Simulation summary

(0001) Sr3RhN3 surface (P63/m), 13.1 Å film by HISS => valence band maximum below the vacuum level 3.2 eV
Mo2SeTe3 (Cm), sheet, 1 layer by rSCAN (remark: doubtful) => valence band maximum below the vacuum level 5.3 eV
(11-20) Ba2AuN surface (R-3m), 14.0 Å film by HSE12s+SOC => valence band maximum below the vacuum level 3.0 eV
(11-20) YTlGeBr6 surface (P312), 10.8 Å film by LDA => valence band maximum below the vacuum level 6.8 eV
InGa3Se3S, 2D sheet by HSEsol => valence band maximum below the vacuum level 6.5 eV
(010) Y2LuScO6 surface (P21/c), 10.9 Å film by r²SCAN+D3(BJ)-ATM => valence band maximum below the vacuum level 5.6 eV
Sc2BiSbTe6 (Cm), 2D sheet, 2 layers by HSE06+D3 (remark: doubtful) => valence band maximum below the vacuum level 5.5 eV
(010) BiTeS surface (C2/m), 4.3 Å film by PBEsol => valence band maximum below the vacuum level 4.6 eV